GGA-PBE gives Pb<sub>3</sub>Se<sub>4</sub>Sn (Cmmm) (+1.5% (001) biaxial strain, out-of-plane dimension fixed) a strain-induced change in total energy of 3.797 meV atom⁻¹ and an average in-plane normal stress (+ tensile, − compressive) of 1.485 GPa.